Q: What does r2SCAN on HSE06 geometries give for the complex formed by a B vacancy and an O-on-N substitution in c-BN (charge -1, spin 1/2, about Cs symmetry, nucleus: N with 4 B at 1.56 to 1.59 Å, 2.44 Å from the atom with the most spin, mean of 2 alike) (remark: in a test radical the isotropic part was over 25% off the all-electron value)?
A: The isotropic part of the nitrogen-14 hyperfine tensor is 7.99 MHz and the ¹⁴N anisotropic hyperfine constant b (A∥ = a + 2b) is 2.51 MHz.

Q: What does DD-PBE0 on HSE06 geometries give for the complex formed by a Zn-on-Ga substitution and an In-on-Ga substitution in Ga1 N1 (charge 0, spin 1/2, about Cs symmetry, nucleus: N with 3 Ga at 1.94 to 1.95 Å and 1 Zn at 2.13 Å, with the most spin)?
A: The isotropic part of the nitrogen-14 hyperfine tensor is 15.7 MHz, the ¹⁴N anisotropic hyperfine constant b (A∥ = a + 2b) is 19.3 MHz, the CQ(¹⁴N) is 2.40 MHz and the Voronoi spin population of the atom is 0.391 electrons.

Q: What does r2SCAN on HSE06 geometries give for a Mn-on-Al substitution in Al1 N1 (charge 0, spin 2, about C3v symmetry, nucleus: N with 3 Al at 1.86 to 1.89 Å and 1 Mn at 1.99 Å, 1.99 Å from the atom with the most spin, mean of 3 alike) (remark: in a test radical the isotropic part was over 25% off the all-electron value)?
A: The isotropic part of the nitrogen-14 hyperfine tensor is 2.73 MHz and the ¹⁴N anisotropic hyperfine constant b (A∥ = a + 2b) is -0.70 MHz.

Q: What does HSE06 give for the complex formed by O on the N site and N on the O site in orthorhombic N2 O1 Si2 (Cmc2_1, No. 36) (charge +1, spin 1/2, about C1 symmetry, nucleus: N with 3 Si at 1.70 to 1.74 Å, 2.68 Å from the atom with the most spin)?
A: The isotropic part of the nitrogen-14 hyperfine tensor is 8.11 MHz, the ¹⁴N anisotropic hyperfine constant b (A∥ = a + 2b) is 3.11 MHz, the CQ(¹⁴N) is -2.08 MHz, the EFG asymmetry (Vxx − Vyy)/Vzz is 0.11, the Voronoi spin population of the atom is 0.053 electrons and the s contribution to the site's PAW-sphere spin magnetisation is 0.003 electrons.

Task: estimate the DD-PBE0 on HSE06 geometries result for C on Si's site next to Hf on Si's site in beta-Si3N4 (P63/m) (charge +1, spin 1/2, about C1 symmetry, nucleus: N with 2 Si at 1.70 to 1.71 Å and 1 Hf at 1.99 Å, 2.67 Å from the atom with the most spin).
Answer: isotropic part of the nitrogen-14 hyperfine tensor 10.3 MHz, ¹⁴N anisotropic hyperfine constant b (A∥ = a + 2b) 6.41 MHz and Voronoi spin population of the atom 0.114 electrons

Task: estimate the DD-PBE0 on HSE06 geometries result for the complex formed by a Sr-on-Hf substitution and a N-on-O substitution in monoclinic HfO2 (charge +2, spin 1/2, on the O site with 3 Hf at a mean 2.08 Å, about C1 symmetry, nucleus: N with 2 O at 1.34 to 1.38 Å, 3 Hf at 2.44 to 2.91 Å and 1 Sr at 2.99 Å, part of the defect and with the most spin).
Answer: isotropic part of the nitrogen-14 hyperfine tensor 42.3 MHz, ¹⁴N anisotropic hyperfine constant b (A∥ = a + 2b) 42.6 MHz, CQ(¹⁴N) 5.09 MHz and Voronoi spin population of the atom 0.676 electrons